Calculated properties

| compound | system | method | remark | result |
|---|---|---|---|---|
| Al-site Ti at the [1-10] symmetric tilt Σ3 (111) grain boundary in CsCl-type NiAl | solute coverage of one atom per 0.57 nm² | PBEsol | not checked against measurements | min E_seg vs. substitutional solute in bulk NiAl (E_seg < 0: segregation favored) -0.30 eV |
| P substituting for Al at the coincidence interface of NiAl(110) with bcc Ta(110) | one solute atom per 0.70 nm², matched at 2:3 surface cells, rotated by 0°, Ta strained by 0.1% and 0.1% | r²SCAN | not checked against measurements; an idealized interface, with no sites tried inside the Ta | min E_seg vs. substitutional solute in bulk NiAl (E_seg < 0: segregation favored) -0.75 eV |
| Ni substituting for Al at the metastable form of the coincidence interface of NiAl(110) with N-terminated wurtzite AlN(000-1) | one antisite atom per 0.93 nm², 8:11 coincidence of surface cells, 12.4° rotation, AlN strained by 3.7% and -2.7% | r²SCAN | not checked against measurements; an idealized interface, with no sites tried inside the AlN; the clean interface may be only metastable | min E_seg vs. substitutional solute in bulk NiAl (E_seg < 0: segregation favored) -0.55 eV |
| Ni-site Si at the coincidence interface of NiAl(110) on O-terminated α-quartz SiO2(0001) | substitution at the most compressed Ni site, coverage one solute per 1.74 nm², 15 and 8 surface cells matched, relative rotation 30°, SiO2 strained 2.9% and 0.8% | r²SCAN | not checked against measurements; an idealized interface, with no sites tried inside the SiO2; the partner has distorted | segregation energy relative to a substitutional site in bulk NiAl (negative = favorable segregation) -1.46 eV |
| Cl occupying Al sites at the coincidence-lattice interface of NiAl(110) against Ta-terminated TaN(0001) (WC structure) | substitution at the most open Al site, coverage one solute per 1.51 nm², 13 and 20 surface cells matched, relative rotation 16.1°, TaN strained 1.5% and -0.6% | r²SCAN | not checked against measurements; an idealized interface, with no sites tried inside the TaN | segregation energy relative to a substitutional site in bulk NiAl (negative = favorable segregation) -1.72 eV |